Computed values

rhombohedral LaLuCO in R3m, No. 160, uniaxial [0001] strain of -3%
functional: SevenNet-0 (machine-learned potential)
remark: without LO-TO splitting
top optical phonon: 485 cm⁻¹

hexagonal BTaC₂ in P6₃mc, No. 186
functional: PET-OMat-S (machine-learned potential)
remark: without LO-TO splitting
top optical phonon: 837 cm⁻¹

cubic LaO (lanthanum monoxide) in Fm-3m, No. 225
functional: PET-OMat-S (machine-learned potential)
remark: without LO-TO splitting
top optical phonon: 310 cm⁻¹

ZnIn2Se4 in I-4
functional: GGA-PBEsol
remark: without LO-TO splitting
top optical phonon: 216 cm⁻¹